First-principles data

crystal & space group & system & functional & remark & highest phonon wavenumber at q = 0 (without LO–TO splitting) [cm⁻¹] \\
\hline
orthorhombic ordered Sn$_{0.25}$Si$_{0.75}$ & Pmmn, no. 59 & -2.25% biaxial strain in the (010) plane, other dimensions held & r²SCAN & without LO-TO splitting & 519 \\